First-principles data

Compound; Space group; System; Theory; Remark; Result
cubic AlOs; #221; Os randomly substituted for Al, 12% of Al sites or 6.1 defects per 100 total sites, initial magnetic moments parallel; PBEsol; relaxed without spin; "shortest distance from Al to the nearest Al 2.87 Å; shortest distance from Al to the nearest Os 2.51 Å; shortest distance from Os to the nearest Os 2.47 Å"
cubic AlNi; #221; Ge randomly substituted for Al, 25.0 defects per 100 lattice sites, i.e. 50% of the Al sublattice; PBEsol; -; "shortest distance from Al to the nearest Al 2.76 Å; shortest distance from Al to the nearest Ge 2.72 Å; shortest distance from Al to the nearest Ni 2.41 Å; shortest distance from Ge to the nearest Ge 2.79 Å; shortest distance from Ge to the nearest Ni 2.40 Å; shortest distance from Ni to the nearest Ni 2.65 Å"
cubic AlPt; #198; antisite mixing between the sublattices, degree of long-range order η = 0.00, 1 for perfect order, 0 for a random alloy; PBEsol; "the lattice partly rebuilt itself on relaxing; a cell changed shape, which a film might not allow; not fully relaxed"; "shortest distance from Al to the nearest Al 2.61 Å; shortest distance from Al to the nearest Pt 2.34 Å; shortest distance from Pt to the nearest Pt 2.61 Å"